First-principles data

reaction MoH2(EtCp)2(g) + 4 H2(g) → Mo(s) + 7 C2H4(g) | RPBE//rev-vdW-DF2 (remark: this method missed its lab check, putting depositions too far uphill) | electronic contribution to the reaction energy: 0.84 eV | ΔG at 200 °C with each gas at 1 bar: -1.12 eV | ΔG at 300 °C with each gas at 1 bar: -1.62 eV | ΔG at 400 °C with each gas at 1 bar: -2.10 eV